{"compound": "Sr5Ga", "space_group": "P4/mmm", "system": "on the lattice of Ca5Ga", "method": "HISS", "calculated band-gap energy [eV]": 0.00}
{"compound": "hexagonal ScSeF", "space_group": "P6₃/mmc", "method": "AM05", "enthalpy of formation [eV per atom]": -2.58}
{"compound": "CdZn4STe4", "space_group": "I-4", "method": "DFT-PBEsol", "remark": "without LO-TO splitting", "highest-frequency Γ mode without LO–TO splitting [cm^-1]": 283}
{"compound": "monoclinic YWO₄ (yttrium tungsten oxide)", "space_group": "C2/c", "method": "DFT-r2SCAN", "enthalpy of formation [eV per atom]": -2.92}
{"compound": "trigonal Ge₂Si", "space_group": "P-3m1", "system": "(0001) plane strained biaxially by -1.5%", "method": "Tersoff (force field)", "strain energy per atom [meV/atom]": 6.098, "half-trace of the in-plane stress tensor (compression negative) [GPa]": -3.062}
{"compound": "Al7P6Sb", "space_group": "R3m", "method": "DFT-r2SCAN", "V/N [Å³ per atom]": 21.7}
{"compound": "hexagonal intermetallic Ag₄Pd₂GaAl", "space_group": "P-6m2", "method": "SevenNet-l3i5 (machine-learned potential)", "remark": "without LO-TO splitting", "highest-frequency Γ mode without LO–TO splitting [cm^-1]": 311}
{"compound": "rhombohedral Mg₂CdZnS₄ (magnesium cadmium zinc sulfide)", "space_group": "R3m", "method": "PET-OMAD-S (machine-learned potential)", "modulus of rigidity (Hill average) [GPa]": 43.25, "aggregate Young's modulus Y (VRH) [GPa]": 109.5, "elastic tensor component C11 [GPa]": 132.2, "elastic tensor component C12 [GPa]": 51.50, "elastic tensor component C13 [GPa]": 48.23, "elastic tensor component C33 [GPa]": 142.0}
{"compound": "monoclinic KO₃ (potassium oxide)", "space_group": "P2₁", "method": "DFT-PBEsol", "remark": "doubtful: differences from other cells or methods may come from unequal k-meshes, smearings or other settings", "lowest ω_opt(Γ) (< 0 if imaginary) [cm^-1]": -33.06}
{"compound": "tetragonal intermetallic Sc₃ZnAl₂", "space_group": "P4/mmm", "system": "(110) plane strained biaxially by -3%", "method": "DFT-r2SCAN", "electronic density of states near the Fermi level (within about 0.2 eV) [states/eV per atom]": 0.503, "strain energy per atom [meV/atom]": 22.69, "half-trace of the in-plane stress tensor (compression negative) [GPa]": -6.778}
{"compound": "Al3B2As5", "space_group": "Imm2", "method": "PBE0", "calculated band-gap energy [eV]": 2.08}
{"compound": "BaAgInGa2", "space_group": "Imm2", "method": "DFT-HSE06", "calculated band-gap energy [eV]": 0.00}
{"compound": "As3BN4", "space_group": "P-43m", "method": "DFT-r2SCAN", "density [g/cc]": 5.112, "average nearest-neighbor distance [angstrom]": 1.770, "unit-cell edge length a [angstrom]": 4.559, "⟨dNN⟩ (As site, 4-fold coordination) [angstrom]": 2.159}
{"compound": "trigonal Cd₃ZnTe₄ (cadmium zinc telluride)", "space_group": "P3m1", "method": "HISS", "V/N [Å³ per atom]": 33.2}
{"compound": "BaMg4Ge3", "space_group": "P4/mmm", "method": "DFT-r2SCAN", "elastic tensor component C33 [GPa]": 100.6, "elastic tensor component C44 [GPa]": 47.28, "isotropic Poisson ratio (VRH)": 0.167, "longitudinal wave velocity of the polycrystalline aggregate [km s⁻¹]": 5.279, "vt (polycrystal) [km s⁻¹]": 3.337, "ΘD (elastic) [K]": 382.5}
{"compound": "rhombohedral PbMoF₆ (lead molybdenum fluoride)", "space_group": "R-3", "method": "DFT-PBEsol", "lowest ω_opt(Γ) (< 0 if imaginary) [cm^-1]": 60.30}
{"compound": "tetragonal Ti₂CuGe (titanium copper germanide)", "space_group": "P4/mmm", "system": "+1% (001) biaxial strain, out-of-plane dimension fixed", "method": "DFT-HSE06", "remark": "doubtful: differences from other cells or methods may come from unequal k-meshes, smearings or other settings", "lowest ω_opt(Γ) (< 0 if imaginary) [cm^-1]": 120.9}
{"compound": "tetragonal intermetallic Zr₂Au₃Ag", "space_group": "P4mm", "method": "PET-OMat-S (machine-learned potential)", "modulus of rigidity (Hill average) [GPa]": 35.17, "aggregate Young's modulus Y (VRH) [GPa]": 96.80, "elastic tensor component C11 [GPa]": 146.2, "elastic tensor component C12 [GPa]": 133.7, "elastic tensor component C13 [GPa]": 98.39, "elastic tensor component C33 [GPa]": 226.6}
{"compound": "stannite-type SnMgCu₂Se₄", "method": "HISS", "calculated smallest valence-to-conduction band gap at the same k-point [eV]": 1.374}
{"compound": "hexagonal CaSi₂ (calcium silicide)", "space_group": "P6/mmm", "system": "lattice parameters set to BaSi₂ values", "method": "PBEsol+SOC", "electronic density of states near the Fermi level (within about 0.2 eV) [states/eV per atom]": 0.542}
{"compound": "SrAgIn", "space_group": "Imm2", "method": "PET-OMAD-S (machine-learned potential)", "bulk modulus [GPa]": 42}
{"compound": "trigonal In₄NPAs₂", "space_group": "P3m1", "system": "(10-10) plane strained biaxially by +3%", "method": "DFT-PBEsol", "V/N [Å³ per atom]": 24.8}
{"compound": "hexagonal RbAuS (rubidium gold sulfide)", "space_group": "P-6m2", "method": "DFT-PBEsol", "enthalpy of formation [eV per atom]": -0.62}
{"compound": "monoclinic Sn₆S₃SeTe₂", "space_group": "C2/m", "method": "PET-OMat-S (machine-learned potential)", "lowest ω_opt(Γ) (< 0 if imaginary) [cm^-1]": -61.01}